First-principles data

| Crystal | System | Functional | Remark | Atoms-in-molecules charge on the reacting silicon atom in the transition structure [e] | Atoms-in-molecules charge on the reacting oxygen atom in the transition structure [e] | Atoms-in-molecules charge on the reacting carbon atom in the transition structure [e] |
|---|---|---|---|---|---|---|
| amorphous SiO2 with 4.1 F per nm² | etch step (*O)3SiF + CF2(g) → (*O)2SiF-CF2-*O (CF2 inserting into the Si-O back bond), at a site with one Si that starts bonded to F at 1.56, O at 1.61, O at 1.62 and O at 1.64 Å, whose 1.62 Å bond breaks, 1.45 nm² cell | r2SCAN+rVV10 | one patch of a glass that a learned potential made; one site of one small amorphous model; the surface is metastable, as it has a lower form; charges from the smooth valence density | 3.24 | -1.49 | 1.22 |